DFT results

| crystal | space group | theory | remark | highest-frequency Γ mode without LO–TO splitting [cm^-1] |
|---|---|---|---|---|
| PdPtFe₂ | Pmmm, No. 47 | EAM (force field) | without LO-TO splitting | 244 |
| CdSrF₄ | R-3m, No. 166 | PET-MAD-S 1.6 (machine-learned potential) | without LO-TO splitting | 339 |
| Ru2GeSi | P21 | PET-MAD-S 1.6+D3(BJ) (machine-learned potential) | without LO-TO splitting | 403 |
| Sn₃Cu₂Au | C2/m, No. 12 | PBEsol | without LO-TO splitting | 229 |
| MoP₂ (molybdenum diphosphide) | C2/m, No. 12 | PET-OMAD-S (machine-learned potential) | without LO-TO splitting | 454 |
| ordered Hf₀.₈Ti₀.₂N | I4/mmm, No. 139 | PET-MAD-S 1.6 (machine-learned potential) | without LO-TO splitting | 614 |
| ZrHfS₃Se | Cm, No. 8 | PET-OMat-S+D3(BJ) (machine-learned potential) | without LO-TO splitting | 318 |
| NiMnSeTe | P3m1, No. 156 | PET-OMat-S (machine-learned potential) | without LO-TO splitting | 178 |
| Au2AgSn | P-6m2 | PBEsol | without LO-TO splitting | 166 |
| GaAlNP | P3m1 | PET-MAD-S 1.6 (machine-learned potential) | without LO-TO splitting | 677 |
| CdPbTe₂ | R-3m, No. 166 | SevenNet-0 (machine-learned potential) | without LO-TO splitting | 106 |
| Hf2ZrSSe5 | Cm | PET-OMAD-S+D3(BJ) (machine-learned potential) | without LO-TO splitting | 306 |